Computed values

Within harmonic transition-state theory on optB88-vdW//rev-vdW-DF2, cyclo[C(CH3)CH(O)CHCHCH]* + O* → cyclo[C(CH3)CH(O)CHCCH]* + OH* on Ir(100) (remark: the same calculation in rev-vdW-DF2 missed its lab check on barriers; the barrier may be too low, as DFT didn't follow the whole path) is found to have a log10 of the site-normalized forward rate constant in s⁻¹ at unit coverages, 200 °C of 0.2, a log10 of the site-normalized forward rate constant in s⁻¹ at unit coverages, 300 °C of 2.4, a log10 of the site-normalized forward rate constant in s⁻¹ at unit coverages, 400 °C of 4.0 and a log10(k_rev/s⁻¹) at 300 °C, per site at unit coverages of 4.9.

the dissociation of adsorbed CH3CH2I into adsorbed C2H5 and I on C6H6-precovered Mo(110) (1.7 C6H6 per nm²) (surface cell area 1.75 nm²) was studied in harmonic transition-state theory on rev-vdW-DF2 (remark: this method missed its lab check on clean surfaces' barriers; further bonds break past the saddle), where its log₁₀ of the forward rate constant kf (s⁻¹) at 200 °C equals 13.0, its log₁₀ of the forward rate constant kf (s⁻¹) at 300 °C equals 13.0, its log₁₀ of the forward rate constant kf (s⁻¹) at 400 °C equals 12.9 and its log10(k_rev/s⁻¹) at 300 °C, per site at unit coverages equals -4.3.

Within harmonic transition-state theory on RPBE//rev-vdW-DF2, the reaction Rh(acac)(cod)* → Rh(cyclo[CCH2CH2CHCHCH2CH2CH])(acac)* + H* on Rh(100) (acac: acetylacetonate, cod: 1,5-cyclooctadiene) is found to have a log₁₀ of the forward rate constant kf (s⁻¹) at 200 °C of 11.6, a log₁₀ of the forward rate constant kf (s⁻¹) at 300 °C of 11.8, a log₁₀ of the forward rate constant kf (s⁻¹) at 400 °C of 11.9, a log10(k_rev/s⁻¹) at 300 °C, per site at unit coverages of 7.4 and a log10 of the fraction of gas-phase collisions with the surface that lead to reaction at 300 °C of -7.7.